First-principles data

monoclinic IrAsS4 in C2/m, 300 K by r²SCAN+rVV10 → median group speed of heat-carrying modes in the direction of best heat conduction 2.8 km/s, median relaxation time τ of the heat carriers in the direction of maximum thermal conductivity 17 ps
monoclinic GaBa2LiS4 in P21/m, 300 K by r²SCAN+rVV10 → κ_lat (a axis) 0.90 W/(m·K), κ_lat (b axis) 0.95 W/(m·K), c-axis lattice thermal conductivity 1.1 W/(m·K)
orthorhombic AlSr2SbS5 in Cmc21 by r²SCAN (remark: signs depend on the cell's orientation) → SHG coefficient d32 5.88 pm/V, SHG coefficient d31 5.00 pm/V, SHG coefficient d33 2.05 pm/V
orthorhombic Mg3Se2S in Immm, 300 K by r²SCAN → lattice thermal conductivity 5.8 W/(m·K), monoisotopic lattice thermal conductivity 5.9 W/(m·K), lattice thermal conductivity of a polycrystal with 100 nm grains 3.1 W/(m·K), phononic thermal diffusivity 2.9 mm²/s, isochoric heat capacity per unit volume 1.97 MJ/(m³ K), heat-capacity-weighted phonon–phonon linewidth in per cent of frequency 3.0
arsenopyrite (FeAsS), 600 K by r²SCAN → median free path of the heat carriers 38 nm, median group velocity of heat-carrying phonons 4.0 km/s, median relaxation time of heat-carrying phonons 9.2 ps
yavapaiite-type BaGe(PO4)2 in C2/m by r²SCAN (remark: without LO-TO splitting) → maximum zone-center phonon frequency (no LO-TO splitting) 1193 cm^-1
tetragonal Ag5PO4Se in P4/nmm by r²SCAN → cV(298 K) 0.316 J/g·K
rhombohedral AlIn2ScO6 in R3 by r²SCAN (remark: signs depend on the cell's orientation) → ionic Pockels coefficient r33 -3.66 pm/V, ionic Pockels coefficient r13 -1.97 pm/V, ionic Pockels coefficient r11 0.85 pm/V, ionic Pockels coefficient r51 -0.07 pm/V, ionic Pockels coefficient r41 -0.03 pm/V, ionic Pockels coefficient r22 0.21 pm/V